Computed values

At the HSE06@PBE level, V$_{\mathrm{Se}}$[0] (site 1 of 2) in S$_2$SeZn$_3$ (space group P3m1) (supercell size: 36 atoms) shows a calculated maximum bandgap in the neighbourhood of the Fermi energy of 2.486 eV and a calculated E$_{gap}$ (HOMO-LUMO) of 2.486 eV. At the DFT-PBEsol level, AgCl$_2$Li (space group R$\bar{3}$m) shows a calculated maximum bandgap in the neighbourhood of the Fermi energy of 2.445 eV and a calculated E$_{gap}$ (HOMO-LUMO) of 2.445 eV. At the PBE0@PBE level, Mg$_3$S$_2$Se (space group P3m1) shows a calculated maximum bandgap in the neighbourhood of the Fermi energy of 4.561 eV and a calculated E$_{gap}$ (HOMO-LUMO) of 4.561 eV. According to DFT (LDA), Ag$_2$HfS$_6$W (space group R3) has a calculated maximum bandgap in the neighbourhood of the Fermi energy of 0.244 eV and a calculated E$_{gap}$ (HOMO-LUMO) of 0.244 eV. According to rSCAN, V$_{\mathrm{I}}$[0] in a sheet of germanium(II) iodide (GeI$_2$) (supercell size: 36 atoms) has a calculated maximum bandgap in the neighbourhood of the Fermi energy of 1.343 eV and a calculated E$_{gap}$ (HOMO-LUMO) of 0.581 eV. In the lab, undoped GaN (wurtzite, P63mc) shows a band gap of 3.5 eV (300 K). At the HSE06@PBE level, P$_{\mathrm{N}}$ in wurtzite gallium mononitride (1-in-18 replacement) shows a calculated maximum bandgap in the neighbourhood of the Fermi energy of 2.670 eV and a calculated E$_{gap}$ (HOMO-LUMO) of 2.670 eV. As measured, undoped CuAl0.5Ga0.5Se2 (alloy) has a band gap of 2.21 eV (single crystal, 10 K, from A exciton series, wavelength-modulated reflectivity). At the DFT (LDA) level, V$_{\mathrm{Ga}}$[0] in AlCu$_2$GaSe$_4$ (space group I$\bar{4}$) (supercell size: 40 atoms) shows a calculated maximum bandgap in the neighbourhood of the Fermi energy of 0.532 eV and a calculated E$_{gap}$ (HOMO-LUMO) of 0.000 eV. At the mBJ level, mercury on the gallium site in In₂GaAlN₄ (space group I4̄, no. 82) (1 of 4 replaced) shows a calculated maximum bandgap in the neighbourhood of the Fermi energy of 1.230 eV and a calculated E$_{gap}$ (HOMO-LUMO) of 0.000 eV. According to r²SCANh, V$_{\mathrm{Mg}}$[0] in CdMgTe$_2$ (space group P3m1) (supercell size: 36 atoms) has a calculated maximum bandgap in the neighbourhood of the Fermi energy of 1.875 eV, a calculated E$_{gap}$ (HOMO-LUMO) of 0.236 eV, a net spin magnetic moment per cell of 2 Bohr magnetons and a maximum local spin moment of 0.176 Bohr magnetons. At the DFT-r2SCAN level, Zn$_{\mathrm{Cd}}$[0] in CdTe$_3$Zn$_2$ (space group P3m1) (supercell size: 24 atoms) shows a calculated maximum bandgap in the neighbourhood of the Fermi energy of 1.378 eV and a calculated E$_{gap}$ (HOMO-LUMO) of 1.378 eV. In experiments on SnS2 (P-3m1), the band gap is 2.1 eV (n-type). According to DFT-HSE06, P substituting for S in SnS2 (space group I41/amd) (1 in 16) (remark: doubtful) has a calculated maximum bandgap in the neighbourhood of the Fermi energy of 0.499 eV. At the DFT-r2SCAN level, As$_{\mathrm{Se}}$ (site 5 of 5) in a sheet of Ga$_6$SSe$_5$ (1-in-15 replacement) shows a calculated maximum bandgap in the neighbourhood of the Fermi energy of 1.651 eV and a calculated E$_{gap}$ (HOMO-LUMO) of 0.401 eV. At the DFT-r2SCAN level, Zr$_{\mathrm{Hf}}$[0] in hafnium zirconate (HfZrO$_4$) (space group I4$_1$/a) (supercell size: 24 atoms) shows a calculated maximum bandgap in the neighbourhood of the Fermi energy of 4.743 eV and a calculated E$_{gap}$ (HOMO-LUMO) of 4.743 eV. At the DFT-r2SCAN level, V$_{\mathrm{Ti}}$[0] in C$_6$HfSi$_3$Ti$_2$ (space group P31m) (supercell size: 36 atoms) shows a calculated maximum bandgap in the neighbourhood of the Fermi energy of 0.415 eV and a calculated E$_{gap}$ (HOMO-LUMO) of 0.000 eV. According to HSE06@PBE, layered alpha-lithium aluminium oxide (-0.75% biaxial epitaxial strain on (0001), i.e. {111} referred to the cubic parent cell) has a calculated maximum bandgap in the neighbourhood of the Fermi energy of 8.572 eV and a calculated E$_{gap}$ (HOMO-LUMO) of 8.572 eV. According to DFT (LDA), Ga substituting for Ge in GeSiO4 (space group P-421m) (1 in 4) has a calculated maximum bandgap in the neighbourhood of the Fermi energy of 2.950 eV and a calculated E$_{gap}$ (HOMO-LUMO) of 0.000 eV.